| Crystal | Symmetry | Method | Formation energy per atom [eV atom⁻¹] |
|---|---|---|---|
| GeSiO4 | C2 | r2SCAN | -2.4 |
| AgMg₂AlTe₄ (silver magnesium aluminum telluride) | I4̄ | r2SCAN | -0.7 |
| RhAuBi₂ intermetallic | P3̄m1 | r2SCAN | -0.1 |
| Ti₈CN₇ | Fm3̄m | r2SCAN | -1.8 |
| Ni4Si | I4/m | r2SCAN | -0.3 |
| Na2B4N5H | Pnma | PBEsol | -1.0 |
| Ge | P43212 | HSE06 | 0.2 |
| Tl2HfO3 | Pnma | r2SCAN | -2.2 |
| Li₉B₆As | P6₃/mcm | r²SCAN+rVV10 | -0.3 |
| Pt3Ge2 | Pnma | r2SCAN | -0.3 |
| Sc₄Nb₄PbC₆ (scandium niobium lead carbide) | P2/m | r2SCAN | -0.7 |
| NiOs₉Cu₆Zn₂H₂ | P3m1 | r2SCAN | 0.0 |
| Fe₄Ir₃Al intermetallic | P2₁/m | r2SCAN | -0.4 |
| NaCo₄Be₂As₂ (sodium cobalt beryllium arsenide) | P4/mmm | r2SCAN | -0.2 |
| Au₂Zn intermetallic | P3̄m1 | r2SCAN | -0.1 |
| LiCu₁₅InB₁₅S₃₂ | P4̄ | B3LYP | -0.5 |